Calculated properties

LDA run on Os2FeSn (space group Fm-3m) (remark: without LO-TO splitting) finished: maximum zone-center phonon frequency (no LO-TO splitting) = 221 cm^-1
MACE-MPA-0 (machine-learned potential) run on CsPd2O3 (space group R-3m) (remark: without LO-TO splitting) finished: maximum zone-center phonon frequency (no LO-TO splitting) = 458 cm^-1